First-principles data

Crystal	Symmetry	Case	Method	Remark	Result
Fe5Pt3	Cmmm	interstitial H	DFT (r2SCAN)	-	binding energy of one added H atom -0.27 eV; volume that one added H atom takes up 1.1 Å³
chalcopyrite MgSnAs₂	I4̄2d	Hᵢ	r2SCAN+rVV10	may include the filling of a band	binding energy of one added H atom -1.49 eV